Calculated properties

Calculations on ordered GaP0.25As0.75 (space group P-43m) with PET-OMAD-S (machine-learned potential) (remark: without LO-TO splitting) yield a top optical phonon of 332 cm-1.

Experimentally, NaBr (Fm-3m) has a = 5.96 Å (cubic, single crystal) and a density of 3.2 g/cm³ (NaCl structure). With GGA-PBEsol, we obtain for rocksalt NaBr a lattice constant a of 5.921 Å, a density of 3.292 g/cm³, a mean distance to the nearest neighbour of 2.961 Å and a mean distance from Na to its 6 nearest neighbours of 2.961 Å.